First-principles data

Ag5Hf2F13 [P1] was studied in HSE, where its calculated Eg^dir equals 2.72 eV and its calculated Eg (with SOC) equals 2.65 eV.
Ta2Ir8Si [P4/mmm] was studied in r²SCAN, where its net spin moment equals 0.00 μB/atom.
HfNiPd2 [P6_3/mmc] was studied in r²SCAN, where its mean atomic volume equals 14.8 Å³ per atom.
Co21Si2C6 [Fm-3m] was studied in GGA-PBEsol, where its shear modulus μ equals 122 GPa and its E equals 322 GPa.
a (001)-oriented SrLaCuTiO6 surface [P2/c] was studied in r²SCAN, where its E_surf equals 1.22 J/m².
a (10-12)-oriented BaPd surface [P6_3/mmc] was studied in r²SCAN, where its electron work function equals 2.35 eV.
The (0001) surface of ZnNiO3 [R-3] (atoms: as cut) was studied in r²SCAN+rVV10, where its ionization energy (IE) calculated with a semilocal XC functional equals 4.46 eV and its depth of the conduction band minimum below the vacuum level in semilocal DFT equals 3.22 eV.
The (211) surface of Pd2In3Sn [Pn-3m] was studied in r²SCAN, where its E_surf equals 0.96 J/m².
Within r²SCAN, RbHf2Zr2N5 [P63/mmc] is found to have a ΔEf of -1.70 eV atom⁻¹.
ZrRu3C [Pm-3m] was studied in HSE, where its D_calc equals 10.19 g/cm³ and its signed distance to the hull of all other phases (positive above) equals -124 meV per atom.
Within r²SCAN, Tl2InCr2HfSe8 [C2/m] is found to have a ΔEf of -0.84 eV atom⁻¹.
Hf5Os6Ga2 [I4/mmm] was studied in r²SCAN, where its ΔEf equals -0.66 eV atom⁻¹.
Within r²SCAN, a (12-30)-oriented β-Ge3N4 surface is found to have an ionization energy (IE) calculated with a semilocal XC functional of 6.98 eV and a depth of the conduction band minimum below the vacuum level in semilocal DFT of 4.27 eV.
ZnMn3Sc8O16 [P-4m2] was studied in HSE, where its calculated VBM–CBM gap equals 4.63 eV.
Within r²SCAN+rVV10, Pa2CBr [R-3m] is found to have a mean atomic volume of 19.7 Å³ per atom.
Rb2AgVSe4 [Fddd] was studied in r²SCAN+rVV10, where its calculated VBM–CBM gap equals 0.90 eV.